Si0.75Ge0.25(001)/SiO2 interface with Si0.75Ge0.25 pseudomorphically strained to Si, Si dangling bond (backed by two Si and one Ge, a centre of the Pb family) near the interface, 0.9 Å into the Si0.75Ge0.25 from interface 1, total charge 0, reaction: Si• + NH3 → Si-NH2 + H / DFT-r2SCAN (remark: one path at one site in one model; the bonds that change differ from those named; the released atom ends up bonded, not free; may include a change elsewhere in the stack; the products have a lower arrangement; not checked against measurements) / E_a,rev 0.55 eV
anatase TiO2(101) fluorinated to 10.3 F per nm², reaction Ti* + F* + Sn(acac)2(g) → Ti(acac)* + SnF(acac)(g) at a top Ti atom (originally bonded to 4 O and 2 F), 1.16 nm² cell / HSE06-D3(BJ)//r2SCAN+rVV10 (remark: not checked against measurements) / reaction energy of the ligand's uptake -0.45 eV
the product complex of the gas-phase protolysis MoCp(CO)2(NO) + N2H4 → Mo(NH2NH)(CO)2(NO) + CpH, singlet / ωB97X-D3(BJ) / d(Mo–C) for the bond broken by the reaction 2.46 Å / Mo-C MBO (bond broken on reaction) 0.86 / d(H–N) for the bond broken by the reaction 3.03 Å / H-N MBO (bond broken on reaction) 0.00 / Mo–N distance (bond formed in the reaction) 2.12 Å / Mo-N Mayer bond order (bond formed by the reaction) 1.17
monoclinic ZrO2(-111) hydroxylated to 4.5 bridged OH groups/nm², Cl atom (in Cl2HHfO; bonded to Hf) of the adsorbed product of the step O-HfCl3* + H2O → O-HfCl2(OH)* + HCl (earlier: HfCl4 binds at O-H and loses Cl as HCl), coverage 0.75 per nm² / HSE06 ΔSCF on r2SCAN+rVV10 geometries (remark: not checked against measurements; the product may have lower forms) / Cl 2p3/2 binding energy shift relative to Cl bonded to Hf in gas-phase HfCl4 -3.03 eV
a-SiO2 (4.1 OH/nm²), Mo(CO)6 adsorbed on a full inhibitor layer of (dimethylamino)trimethylsilane (bound by SiMe3(NMe2) + H* → SiC3H9* + C2H7N; 2.8 per nm²), less one molecule per cell,, 1.45 nm² cell / rev-vdW-DF2//r2SCAN+rVV10 (remark: not checked against measurements; one patch of a glass that a learned potential made; the slab has a lower form) / E_ads of the molecule (negative = bound) -0.50 eV
TiN(001)/a-HfO2/TiN(001) sandwich structure with 5.2 additional oxygen atoms per square nanometre, interface 2 / DFT-r2SCAN (remark: one small model of the interface; the same calculation in HSE06 failed its lab check on electron barriers) / hole injection barrier from the electrode Fermi level into the oxide valence band 1.84 eV
FSG dielectric (SiOF) with [F] = 7 at.% (Si36F8O68), reaction Si-F + H2O → Si-OH + HF of one molecule with one Si-F bond, at one 1.59 Å bond picked for a low transition state, with the attacked Si bonded to 1 F and 3 O, and the leaving F to 1 Si / rev-vdW-DF2 on r2SCAN+rVV10 geometries (remark: the same calculation in r2SCAN+rVV10 missed its lab check on reaction energies; the glass is a bond-switching model) / final-state energy relative to the free reactant molecule and pristine glass (by-product in the gas phase, negative if exoergic) 0.26 eV
bixbyite indium sesquioxide, nitrogen-silicon pair (NO–SiIn), charge 0, C1 symmetry, local vibrational mode: the 2nd highest of 7 found about its light atoms, mainly a stretch of O-Si / DFT-r2SCAN (remark: its lab check passed, but had no case like this; the structure may be metastable in r2SCAN) / ²⁸Si→³⁰Si isotope shift of the harmonic frequency for the defect's Si atom -5.9 1/cm